Simulation summary

Task: estimate the HISS result for the (11-20) surface of CoNi3Cu2 [P3m1] (4.9 Å film).
Answer: density of states within about 0.2 eV of the Fermi level 0.237 states/eV per atom, spin polarisation near the Fermi level 28.24 % and largest spin moment on one atom 2.374 μB